Computed values

gaseous SiF3(Me-amd), name: (N,N'-dimethylacetamidinato)trifluorosilane by ωB97X-D3(BJ) => θ_min(F–Si–N) 91 degrees, max. bond angle F-Si-N 163 degrees, N–Si–N interatomic angle 68 degrees